* Fe2IrH [P-3m1, no. 164]: DFT (r2SCAN) heat of formation -0.03 eV atom⁻¹
* ZrZn [R-3m, no. 166]: DFT (r2SCAN) heat of formation -0.30 eV atom⁻¹
* LaNi3B2 [P6/mmm, no. 191], nonmagnetic calculation: DFT (r2SCAN) G-modulus 60 GPa, elastic modulus 161 GPa
* WIrPt [Pnma, no. 62]: DFT (r2SCAN) magnetic moment 0.00 Bohr magnetons per atom